Calculated properties

Task: estimate the r²SCAN result for MgCu5Ga2 (P4/mmm, tetragonal).
Answer: ε″ (interband, 0.5 eV) 43, ε″ (interband, 0.75 eV) 13, ε″ (interband, 1 eV) 6.7, ε″ (interband, 1.25 eV) 3.2, ε″ (interband, 1.5 eV) 1.9 and ε″ (interband, 2 eV) 4.4

Q: What does r²SCAN give for TiRuGa (I4mm)?
A: The ε″ (interband, 3 eV) is 23 and the ε″ (interband, 5 eV) is 12.

Q: What does r²SCAN give for La2MgIn (P4/mmm)?
A: The ε″ (interband, 0.5 eV) is 18, the ε″ (interband, 0.75 eV) is 20, the ε″ (interband, 1 eV) is 39, the ε″ (interband, 1.25 eV) is 35, the ε″ (interband, 1.5 eV) is 29 and the ε″ (interband, 2 eV) is 21.

Q: What does r²SCAN give for YMgPd2In4 (Amm2, orthorhombic)?
A: The ε″ (interband, 0.5 eV) is 75, the ε″ (interband, 0.75 eV) is 47, the ε″ (interband, 1 eV) is 42, the ε″ (interband, 1.25 eV) is 28, the ε″ (interband, 1.5 eV) is 21 and the ε″ (interband, 2 eV) is 20.

Q: What does r²SCAN give for Nb4CAs2 (Pbam, orthorhombic)?
A: The ε″ (interband, 3 eV) is 14 and the ε″ (interband, 5 eV) is 13.

Task: estimate the r²SCAN result for Co (Fm-3m).
Answer: ε″ (interband, 0.5 eV) 26, ε″ (interband, 0.75 eV) 34, ε″ (interband, 1 eV) 25, ε″ (interband, 1.25 eV) 21, ε″ (interband, 1.5 eV) 20 and ε″ (interband, 2 eV) 20

Q: What does r²SCAN give for La3Co2B2N3 (I4/mmm, tetragonal)?
A: The ε″ (interband, 0.5 eV) is 6.9, the ε″ (interband, 0.75 eV) is 7.0, the ε″ (interband, 1 eV) is 9.5, the ε″ (interband, 1.25 eV) is 11, the ε″ (interband, 1.5 eV) is 12 and the ε″ (interband, 2 eV) is 13.

Task: estimate the r²SCAN result for Ca2ScS3 (P-3m1, trigonal).
Answer: ε″ (interband, 3 eV) 0.75 and ε″ (interband, 5 eV) 5.7

Task: estimate the r²SCAN result for La2ZnGa3Al4 (P-4m2, tetragonal).
Answer: ε″ (interband, 3 eV) 22 and ε″ (interband, 5 eV) 6.9

Q: What does r²SCAN give for Zn12Bi (I4/mmm, tetragonal)?
A: The ε″ (interband, 3 eV) is 8.5 and the ε″ (interband, 5 eV) is 1.8.

Q: What does r²SCAN give for NiInTaSe3 (P21/m, monoclinic)?
A: The ε″ (interband, 0.5 eV) is 15, the ε″ (interband, 0.75 eV) is 6.4, the ε″ (interband, 1 eV) is 5.7, the ε″ (interband, 1.25 eV) is 7.0, the ε″ (interband, 1.5 eV) is 7.3 and the ε″ (interband, 2 eV) is 9.2.

Task: estimate the r²SCAN+rVV10 result for SrLa2InN (P4/mmm, tetragonal).
Answer: ε″ (interband, 0.5 eV) 22, ε″ (interband, 0.75 eV) 16, ε″ (interband, 1 eV) 17, ε″ (interband, 1.25 eV) 18, ε″ (interband, 1.5 eV) 17 and ε″ (interband, 2 eV) 18

Task: estimate the r²SCAN result for Fe3GaAs (P-6m2, hexagonal).
Answer: ε″ (interband, 3 eV) 11 and ε″ (interband, 5 eV) 8.7

Q: What does r²SCAN give for In5Sn2Bi (Pbam, orthorhombic)?
A: The ε″ (interband, 0.5 eV) is 167, the ε″ (interband, 0.75 eV) is 104, the ε″ (interband, 1 eV) is 70, the ε″ (interband, 1.25 eV) is 52, the ε″ (interband, 1.5 eV) is 38 and the ε″ (interband, 2 eV) is 26.

Q: What does r²SCAN give for Cu6AuSi2 (C2/m, monoclinic)?
A: The ε″ (interband, 0.5 eV) is 59, the ε″ (interband, 0.75 eV) is 45, the ε″ (interband, 1 eV) is 29, the ε″ (interband, 1.25 eV) is 22, the ε″ (interband, 1.5 eV) is 17 and the ε″ (interband, 2 eV) is 16.

Q: What does r²SCAN give for SrTcPH (P4/nmm, tetragonal)?
A: The ε″ (interband, 0.5 eV) is 8.5, the ε″ (interband, 0.75 eV) is 10, the ε″ (interband, 1 eV) is 8.9, the ε″ (interband, 1.25 eV) is 7.8, the ε″ (interband, 1.5 eV) is 7.3 and the ε″ (interband, 2 eV) is 7.1.

Q: What does r²SCAN give for ThPSe (P4/nmm, tetragonal)?
A: The ε″ (interband, 3 eV) is 6.9 and the ε″ (interband, 5 eV) is 11.

Q: What does r²SCAN give for InHf5S8 (C2/m, monoclinic)?
A: The ε″ (interband, 0.5 eV) is 33, the ε″ (interband, 0.75 eV) is 22, the ε″ (interband, 1 eV) is 17, the ε″ (interband, 1.25 eV) is 14, the ε″ (interband, 1.5 eV) is 11 and the ε″ (interband, 2 eV) is 4.0.

Task: estimate the r²SCAN result for BaCu2Sn2 (I4/mmm, tetragonal).
Answer: ε″ (interband, 0.5 eV) 20, ε″ (interband, 0.75 eV) 15, ε″ (interband, 1 eV) 11, ε″ (interband, 1.25 eV) 9.1, ε″ (interband, 1.5 eV) 10 and ε″ (interband, 2 eV) 15

Q: What does r²SCAN give for MgHf2Au2 (P4/mbm, tetragonal)?
A: The ε″ (interband, 0.5 eV) is 44, the ε″ (interband, 0.75 eV) is 39, the ε″ (interband, 1 eV) is 45, the ε″ (interband, 1.25 eV) is 33, the ε″ (interband, 1.5 eV) is 25 and the ε″ (interband, 2 eV) is 20.

Task: estimate the r²SCAN result for Ca2Ir2GaAl3 (Cm, monoclinic).
Answer: ε″ (interband, 0.5 eV) 48, ε″ (interband, 0.75 eV) 35, ε″ (interband, 1 eV) 24, ε″ (interband, 1.25 eV) 21, ε″ (interband, 1.5 eV) 20 and ε″ (interband, 2 eV) 9.3

Q: What does r²SCAN give for V3Ru5 (Cmmm)?
A: The ε″ (interband, 3 eV) is 35 and the ε″ (interband, 5 eV) is 9.9.

Q: What does r²SCAN give for TiPtZn2 (P21/m, monoclinic)?
A: The ε″ (interband, 0.5 eV) is 60, the ε″ (interband, 0.75 eV) is 62, the ε″ (interband, 1 eV) is 39, the ε″ (interband, 1.25 eV) is 30, the ε″ (interband, 1.5 eV) is 27 and the ε″ (interband, 2 eV) is 22.

Task: estimate the r²SCAN result for HfVB4 (Immm).
Answer: ε″ (interband, 3 eV) 14 and ε″ (interband, 5 eV) 11